HISS gives a (100)-oriented surface of rubidium sodium lanthanum fluoride Rb2NaLaF6 (I4/m, #87) (6.3 Å slab) an ionisation energy of 9.32 eV. sX-LDA gives the Ga5PSb4 (100) surface (Imm2, #44) (8.5 Å slab) an ionisation energy of 5.15 eV. r2SCAN+D3(BJ) predicts that a (100)-oriented surface of silver copper indium selenide AgCuIn2Se4 (I-42m, #121) (11.8 Å slab) has an ionisation energy of 5.73 eV. LDA gives the CsLiTeCl6 (11-20) surface (P312, #149) (9.9 Å slab) an ionisation energy of 6.16 eV. r²SCAN gives the Rb5H3Cl2 (100) surface (C2/m, #12) (18.7 Å slab) an ionisation energy of 2.81 eV. LDA predicts that a two-dimensional crystal of Sn2SSe3 (Cm, #8) (1L) (remark: doubtful) has an ionisation energy of 6.08 eV. PBEsol predicts that the In5NP2Sb2 (11-20) surface (R3m, #160) (6.3 Å slab) (remark: doubtful: the cells may differ in a second way, such as a distortion that only some of them made, so their differences needn't come from the stated change) has an ionisation energy of 4.93 eV. PBEsol predicts that the (100) surface of CdTe (P42/mnm) (11.9 Å film) has an ionisation energy of 5.35 eV. When CdTe (F-43m) is measured, the ionisation energy is 5.72 eV.